Crystal; Space group; Theory; Remark; ΔE_mix vs. Pm-3m BaZrO3 and Pm-3m SrZrO3 [meV/atom]
ordered Ba0.5Sr0.5ZrO3; P4/mmm; r²SCAN; doubtful: it includes the strain energy of another functional's geometry; 1.488